Computed values

Within GFN1-xTB (tight binding), GeSi2N4 (Pm) (uniaxially strained by +1.5% along [010]) is found to have a cell volume per atom of 11.9 Å^3/atom. GeHfO4 (P6_3mc) was studied in DFT (PBEsol), where its calculated minimum vertical band gap equals 4.618 eV.